First-principles data

| Compound | System | Functional | Peak restoring force on Ge [eV/Å] | Germanium height increase Δh at peak force [Å] | θ_exit (from the surface normal, as the Ge comes clear) [°] | Lateral KE of the ejected Ge as it comes clear [eV] | Kinetic energy of the substrate when Ge clears the surface [eV] | Largest slab-atom displacement at the moment the ejected Ge comes clear [Å] |
|---|---|---|---|---|---|---|---|---|
| Ge(100)-(2×1), with one H on each dimer atom | recoil ejection of Ge from the surface, kick along the outward normal to the Ge atom, which has 4 Ge-Ge bonds to the surface and lies 2.72 Å below the highest atom, 1.28 nm² cell at 0 K, one trajectory after a recoil of 10.96 eV | r2SCAN molecular dynamics | 4.75 | 0.70 | 23 | 0.06 | 0.88 | 1.86 |